DFT results

| crystal | symmetry | system | method | remark | result |
|---|---|---|---|---|---|
| bare copper(111) | - | inhibitor layer of methanesulfonic acid (bound by MeSO3H → CH3SO3* + ½ H2), 1.48 nm² supercell | RPBE//r²SCAN+rVV10 | r2SCAN+rVV10 missed its lab check on layers' densities and losses | reaction energy per added molecule from 0 to 0.7 per nm² 0.04 eV; reaction energy per added molecule from 0.7 to 1.3 per nm² 0.26 eV; reaction energy per added molecule from 1.3 to 2 per nm² 0.06 eV; reaction energy per added molecule from 2 to 2.7 per nm² 0.17 eV; reaction energy per added molecule from 2.7 to 3.4 per nm² 0.43 eV; reaction energy per added molecule from 3.4 to 4 per nm² 0.07 eV |
| w-AlN | - | hydrogen–vacancy defect pair (H_i–V_Al), charge 0, spin 1, about Cs symmetry, nucleus: Al with 4 N at 1.87 to 1.89 Å, 1.87 Å from the atom with the most spin, mean of 2 alike, the higher in isotropic coupling's size of 2 such | PBEsol on HSE06 geometries | - | e²qQ/h of ²⁷Al 2.53 MHz; Voronoi atomic spin population ρ 0.002 electrons |
| Si(100)-(2×1):H (one H on each dimer atom) with 5.1 H per nm² replaced by I | - | 1.18 nm² surface cell | r²SCAN+rVV10 | this method missed its lab check on level shifts | modification-induced vacuum level shift, measured against the potential deep inside the slab 0.53 eV |
| decomposition of adsorbed COH to adsorbed OH and adsorbed atomic carbon on Al/Rh-terminated RhAl(110) | - | - | r²SCAN+rVV10//rev-vdW-DF2 | the same calculation in rev-vdW-DF2 missed its lab check | activation barrier relative to the adsorbed reactant 1.07 eV |
| RhTe | P63/mmc | structure optimized with r2SCAN | LAK + Boltzmann transport with a constant mean free path | the same calculation in r2SCAN missed its lab check; the mean Hall coefficient's sign depends on the scattering that is assumed | ordinary Hall coefficient R0 at 295 K in a weak field parallel to a (negative for electron-like carriers) -0.448 ×10⁻¹⁰ m³/C; ordinary Hall coefficient R0 in the low-field limit (T = 295 K, H ∥ c, negative for electrons) -1.09 ×10⁻¹⁰ m³/C; direction-averaged ordinary low-field Hall coefficient RH at 295 K (negative for electrons) -0.662 ×10⁻¹⁰ m³/C |
| SiBr2I + H channel of gas-phase SiHBr2I dissociation | - | - | r²SCAN-D4//ωB97X-D3(BJ) | not checked against measurements | bond cleavage energy at 0 K 3.44 eV |
| alpha-Al2O3 | - | aluminum-site vacancy (V_Al), charge -1, spin 1, about C1 symmetry, nucleus: O with 3 Al at 1.77 to 1.84 Å, 3.12 Å from the atom with the most spin | r²SCAN on HSE06 geometries | in a test radical the isotropic part was over 25% off the all-electron value | isotropic part of the ¹⁷O hyperfine tensor -9.86 MHz; anisotropic part b of the ¹⁷O hyperfine interaction (A∥ = a_iso + 2b) -8.61 MHz |
| (100)-(2×1) Si0.5Ge0.5 with one H on each dimer atom | - | etch step (*Si)2(*SiH)GeH + HCl(g) → (*Si)(*SiH)GeHCl + *SiH (HCl breaking the Ge-Si back bond), initial Ge site coordination: 1 H at 1.54 Å + 3 Si at 2.40/2.41/2.44 Å, A_cell = 1.22 nm² | RPBE//r²SCAN+rVV10 | not checked against measurements; one random arrangement of the alloy; other bonds change too | energy of reaction, separated reactants to product 1.88 eV |
| nitrided SiO2 film on the Si(001) substrate | - | Si atom (bonded to 1 O at 1.68 Å and 2 Si at 2.40 Å; 2.5 Å from the defect's centre; 1.3 Å into the Si from the interface) at a regular Si-Si bond with added H (charge -1; 1.2 Å into the Si from the interface) in a stack | PBEsol ΔSCF on HSE06 geometries | atoms' shifts narrowly missed their lab check; one small model of the interface; atoms move off their sites; the frozen core made Si's shifts 12% too large in test molecules | Si 2p core-level binding-energy shift ΔEB from the average peak position inside the pristine silicon 0.04 eV; initial-state (IS) core-level shift ΔEIS of Si 2p, with the mean binding energy inside the defect-free silicon taken as zero -0.11 eV; screening contribution to the Si 2p binding-energy shift with respect to the average inside the silicon without the defect 0.15 eV |
| SnCl3⁺ formation via neutral loss of NC4H8 from SnCl3(NC4H8)⁺ in the gas phase | - | ligand: pyrrolidino | ωB97M-V//ωB97X-D3(BJ) | not checked against measurements; the ion is at best metastable | D(0 K) 3.15 eV |
| Mg at the Σ3 (111)[1-10] symmetric tilt grain boundary in fcc Al | - | substituting for Al 2.3 Å from the boundary plane, one solute atom per 0.83 nm² | r2SCAN meta-GGA | this method missed its lab check | segregation energy relative to a substitutional site in bulk Al (negative = favorable segregation) -0.03 eV |
| amorphous MgAl2O4 | - | reaction Mg-O + H2O → Mg-OH + H-O of one molecule with one Mg-O bond, at one 2.27 Å bond picked for a low transition state, with the attacked Mg bonded to 5 O, and the leaving O to 2 Al and 2 Mg at angles of 86°, 89° and 127° to the bond | PBE0-D3(BJ) on r²SCAN+rVV10 geometries | not checked against measurements; a learned potential made the glass; other bonds change too; the search is unsure in glasses with a metal | insertion energy of the intact molecule from the gas phase to a site beside the bond in the empty glass -0.21 eV |
| gas-phase dissociation P(iPr)Cl2⁺ → P(iPr)Cl + Cl⁺ | - | - | ωB97M-V//ωB97X-D3(BJ) | not checked against measurements | D(0 K) 7.72 eV |
| parallel WS2 bilayer at 50% of the in-plane displacement from AbA BcB to AbA CaC | - | site order bottom to top, uppercase = anion, symmetric double-gate doping, Tel = 300 K, fixed ions | DFT-LDA | not checked against measurements | change in electronic free energy on switching from AbA BcB stacking at a fixed doping of 3×10¹³ holes per square centimetre 19.26 meV per unit cell; change in electronic free energy on switching from AbA BcB stacking at a fixed doping of 1×10¹³ holes per square centimetre 18.23 meV per unit cell; change in electronic free energy on switching from AbA BcB stacking at a fixed doping of 0.3×10¹³ holes per square centimetre 17.78 meV per unit cell; electronic free energy relative to AbA BcB stacking with no carriers 17.58 meV per unit cell; relative electronic free energy at an electron concentration of 0.3×10¹³ cm⁻² (AbA BcB stacking as reference) 17.59 meV per unit cell; relative electronic free energy at an electron concentration of 1×10¹³ cm⁻² (AbA BcB stacking as reference) 17.59 meV per unit cell |
| Ti2SnC MAX phase | P63/mmc | structure optimized with r2SCAN | r²SCAN + SOC | - | (ρ₀λ)_a, constant mean free path 10.4 ×10⁻¹⁶ Ω m²; c-axis ρ₀λ figure of merit in the constant-mean-free-path approximation 28.3 ×10⁻¹⁶ Ω m²; resistivity-mean free path product ρλ in the constant-λ approximation (from the orientationally averaged conductivity) 13.2 ×10⁻¹⁶ Ω m² |
| clean TiN(100) surface | - | Si atom (bonded to 4 Cl, and to N of the surface) of intact adsorbed SiCl4, surface coverage 0.86 nm⁻² | r²SCAN+rVV10 | at best metastable, as a reacted form is lower | bond distance R(Si–Cl) 2.22 Å; Si–N(surf) bond length 1.71 Å; height relative to the topmost heavy atom of the surface before adsorption 2.0 Å |